Calculated properties

When a neutral vacancy on the selenium sublattice (V_Se) (site 1 of 4) in RbSe8Ti5 (C2/m) (28-atom cell, from the pure elements) is calculated with SevenNet-0 (machine-learned potential), the defect formation energy is 2.87 eV.
We ran GGA-PBEsol on a neutral Fe vacancy (site 1 of 4) in Fe7Ni (R-3m) (32-atom cell, Fe-rich) and found that its defect formation energy is 2.31 eV.
When the neutral oxygen interstitial (O_i) in ordered GaP0.8Sb0.2 (I-4) (30-atom cell, from the pure elements) is calculated with SCAN (remark: doubtful: it includes the strain energy of another functional's geometry), the defect formation energy is -1.73 eV.
When a neutral Se vacancy (site 1 of 2) in a sheet of NbSe2I2 (30-atom cell, from the pure elements) is calculated with SCAN+rVV10 (remark: doubtful: it includes the strain energy of another functional's geometry), the defect formation energy is 0.56 eV.
We ran rVV10 on a neutral S vacancy in HfZrTaS6 (P312) (27-atom cell, from the pure elements) and found that its defect formation energy is 3.38 eV.
When a neutral Se-on-S antisite (site 1 of 2) in MnGa2S2Se2 (P1) (35-atom cell, from the pure elements) is calculated with GGA-PBEsol, the defect formation energy is 0.29 eV.
When a neutral vacancy on the selenium sublattice (V_Se) in Ge3SSeTe (Cm) (24-atom cell, from the pure elements) is calculated with DFT-LDA, the defect formation energy is 2.62 eV.
We ran MACE-MPA-0 (machine-learned potential) on a neutral Pd-on-Au antisite in Pd6AuZn (P4/mmm) (32-atom cell, from the pure elements) and found that its defect formation energy is 0.18 eV.
When a neutral S vacancy (next to 4 In) in MgSnIn4S8 (R3m) (28-atom cell, from the pure elements) is calculated with PET-OMat-S (machine-learned potential), the defect formation energy is 1.74 eV.
We ran r2SCAN+SOC on a neutral Sr-on-Sn antisite (5-fold site) in Sr2Au4AgSn3 (P-4m2) (30-atom cell, from the pure elements) (remark: doubtful: it includes the strain energy of another functional's geometry) and found that its defect formation energy is 0.39 eV.
We ran rMS-RPBEl on a neutral indium antisite on the tin site (In_Sn) in BiIn9Sn2 (P4/mmm) (24-atom cell, from the pure elements) (remark: doubtful: it includes the strain energy of another functional's geometry) and found that its defect formation energy is -0.01 eV.
We ran HSE06 hybrid DFT on a neutral vacancy on the lanthanum sublattice (V_La) (site 3 of 5) in BiLa14Mg (P4/mmm) (32-atom cell, from the pure elements) (remark: doubtful: it includes the strain energy of another functional's geometry) and found that its defect formation energy is 1.22 eV.
We ran PET-OMat-S (machine-learned potential) on a neutral native silicon interstitial (Si_i) in P3PdSi2 (Imm2) (30-atom cell, from the pure elements) and found that its defect formation energy is 2.09 eV.
When a neutral vacancy on the silicon sublattice (V_Si) in Ge11Si (C2) (48-atom cell, Si-rich) is calculated with r2SCAN meta-GGA (remark: doubtful), the defect formation energy is 2.68 eV.
When a neutral Pd vacancy in Pd2S3 (Pmmn) (30-atom cell, Pd-rich) is calculated with PET-OMAD-S+D3(BJ) (machine-learned potential), the defect formation energy is 1.71 eV.
When a neutral aluminum antisite on the hafnium site (Al_Hf) in Al4HfTa (F-43m) (48-atom cell, from the pure elements) is calculated with HSE06 hybrid DFT (remark: doubtful: it includes the strain energy of another functional's geometry), the defect formation energy is 1.75 eV.
We ran PET-MAD-S 1.6 (machine-learned potential) on a neutral vacancy on the zirconium sublattice (V_Zr) (15-fold site) in Ge2PdZr2 (C2/m) (30-atom cell, from the pure elements) and found that its defect formation energy is 3.46 eV.
We ran MACE-MPA-0 (machine-learned potential) on a neutral Cs vacancy in Cs2TaBr6 (Fm-3m) (36-atom cell, from the pure elements) and found that its defect formation energy is 2.19 eV.
When a neutral vacancy on the barium sublattice (V_Ba) (site 1 of 3) in Ba3MgNbO9Ta (P3m1) (30-atom cell, from the pure elements) is calculated with HSE06 hybrid DFT (remark: doubtful: it includes the strain energy of another functional's geometry), the defect formation energy is 10.40 eV.
When the neutral nitrogen interstitial (N_i) in CaIn5Pd (P4/mmm) (28-atom cell, from the pure elements) is calculated with GGA-PBEsol (remark: doubtful), the defect formation energy is 0.61 eV.
We ran PET-OMat-S (machine-learned potential) on a neutral Rh vacancy in IrRhPd (P-3m1) (54-atom cell, from the pure elements) and found that its defect formation energy is 1.66 eV.
When a neutral titanium antisite on the zirconium site (Ti_Zr) in CrN4Ti2Zr (P4/mmm) (32-atom cell, from the pure elements) is calculated with GGA-PBEsol, the defect formation energy is -0.54 eV.
When a neutral native sulfur interstitial (S_i) in Cd7S7TeZn (R3m) (48-atom cell, from the pure elements) is calculated with HSE06 hybrid DFT (remark: doubtful: it includes the strain energy of another functional's geometry), the defect formation energy is 1.04 eV.
When a neutral vacancy on the antimony sublattice (V_Sb) (site 2 of 2) in ordered In0.75Ga0.25Sb (C2) (24-atom cell, from the pure elements) is calculated with r2SCAN meta-GGA, the defect formation energy is 0.60 eV.